- Y2Ni9In (Cmmm): DFT (r2SCAN) average Bader volume of Y 14.6 Å3, average Bader volume of Ni 13.6 Å3, average Bader volume of In 18.0 Å3
- Cu4GeP10 (R3m): DFT (r2SCAN) modulus of elasticity in shear 55.5 GPa, modulus of elasticity in tension 125 GPa, Poisson's ratio 0.13, D_calc 3.91 g/cm^3, bulk modulus of elasticity 56.6 GPa, universal anisotropy index A^U 0.50
- CoSc2TiO6 (R3): hybrid DFT (HSE06) calculated band gap 4.02 eV
- Sc2TlP (R-3m): DFT (r2SCAN) DOS(E_F) 0.53 per eV per atom